First-principles data

Formula & Space group & Case & Theory & Remark & Result & experimental value \\
\hline
CaGaGeH(11-20) surface & P3m1, trigonal & 10.4 Å film & HSE06@PBE & - & calculated E$_{gap}$ 0.89 eV & - \\
In$_{6}$S$_{3}$SeTe$_{2}$ & Cm, monoclinic & - & DFT (LDA) & doubtful: it includes the strain energy of another functional's geometry & excess enthalpy over a mechanical mixture of R3m In$_{2}$SeS and R3m In$_{2}$TeS -1.207 meV/atom & - \\
AlAsGaP & Pmc2$_{1}$, orthorhombic & - & r2SCAN+D3(BJ) & doubtful: it includes the strain energy of another functional's geometry & formation enthalpy -0.56 eV atom⁻¹ & - \\
zinc-blende CdTe & F-43m & (110) surface, 9.4 Å film & hybrid DFT (HSE06) & - & calculated E$_{gap}$ 2.15 eV & bulk CdTe (zinc blende, F-43m): band gap = 1.5 eV \\
MnP-type nickel monosilicide(001) surface & - & 8.3 Å film & DFT (PBEsol) & - & E$_{vac}$ − E$_{F}$ 4.53 eV & NiSi (Pnma): work function = 4.82 eV \\
Ta-Ti compound Ta$_{3}$Ti & Fm-3m, cubic & - & DFT (PBE) & - & lattice parameter along the a axis 6.599 Å; mass density 13.66 g/cm3; average nearest-neighbor distance 2.857 Å; closest atom–atom distance 2.857 Å & - \\
HgMg3S2Se2 & P3m1 & (11-20) surface, 10.4 Å film & MACE-MPA-0 (machine-learned potential) & - & γ$_{surf}$ 0.37 J/m2 & - \\
B$_{3}$N$_{2}$P & P3m1, trigonal & V$_{B}^{0}$ (next to 3 N), 24-atom cell & GFN1-xTB (tight binding) & - & N(E) within ~0.4 eV of E$_{F}$ 0.165 states/eV per atom & - \\
t-zirconium dioxide(100) surface & - & 9.1 Å film & DFT (PBE) & - & CBM depth below vacuum 2.19 eV & ZrO2 (phase not stated): electron affinity = 2.4 eV \\
NaCl-type thallium(I) iodide(001) surface & - & 10.7 Å film & revPBE & - & CBM depth below vacuum 2.77 eV & TlI (Cmcm): electron affinity = 3 eV \\
nickel monoboride & - & (001) thin film, about 9 Å thick & revPBE & - & E$_{vac}$ − E$_{F}$ 5.09 eV & - \\
BiGeSbSe$_{4}$ & R3m, rhombohedral & - & rev-vdW-DF2 & - & lattice parameter along the a axis 4.065 Å; c lattice constant 39.00 Å & - \\